With hybrid DFT (HSE06), we obtain for BaSrHfGeO₆ [F4̄3m, no. 216] a calculated energy band gap of 6.25 eV.

Measurements on ZnIn2S4 (Fd-3m) find a band gap of 2.4 eV (spinel, 80 K, photoluminescence and resonant Raman). With DFT (r2SCAN), we obtain for cubic zinc indium sulfide a calculated energy band gap of 1.87 eV.